First-principles data

LaAg2Bi2 in Cmcm, no. 63, compare: mixture | RPBE against the same mixture relaxed again | ΔE_RPBE vs. competing-phase mixture: 21 meV atom⁻¹
ZrTaN in P4/nmm, no. 129, compare: mixture | RPBE against the same mixture relaxed again | ΔE_RPBE vs. competing-phase mixture: 25 meV atom⁻¹
Sr2Ag2Sn in C2/c, no. 15, compare: mixture | RPBE against the same mixture relaxed again | ΔE_RPBE vs. competing-phase mixture: 9 meV atom⁻¹
V4GaC2 in Cmcm, no. 63, compare: mixture | RPBE against the same mixture relaxed again | ΔE_RPBE vs. competing-phase mixture: 66 meV atom⁻¹
Sc3RhSi3 in Pnma, no. 62, compare: mixture | RPBE against the same mixture relaxed again | ΔE_RPBE vs. competing-phase mixture: -13 meV atom⁻¹
CaRhSb in Pnma, no. 62, compare: mixture | RPBE against the same mixture relaxed again | ΔE_RPBE vs. competing-phase mixture: 5 meV atom⁻¹
La2Pd2Ge in C2/c, no. 15, compare: mixture | RPBE against the same mixture relaxed again | ΔE_RPBE vs. competing-phase mixture: 53 meV atom⁻¹
In2GeTe in I-42d, compare: mixture | RPBE against the same mixture relaxed again | ΔE_RPBE vs. competing-phase mixture: 0.0 meV atom⁻¹
Zr2Rh3Pd3 in Pmmm, compare: mixture | RPBE against the same mixture relaxed again | ΔE_RPBE vs. competing-phase mixture: 40 meV atom⁻¹